First-principles data

CeTiN2 [R-3m, No. 166]
functional: r2SCAN+DMFT at 600 K with no U on the anions and no 4f levels on trivalent Ce
α(5000 nm) from DMFT: 55.1 per μm
visible light transmittance of a 10 nm metal film (DMFT): 63 %
paramagnetic gap from the DMFT optics calculation: 0.0 eV
∫σ_DMFT(ω)dω/∫σ_band(ω)dω for ħω below 0.5 eV: 99 %
reflectivity at 5000 nm (DMFT): 96 %
solar-weighted absorptance of a smooth, flat surface from dynamical mean-field theory: 48 %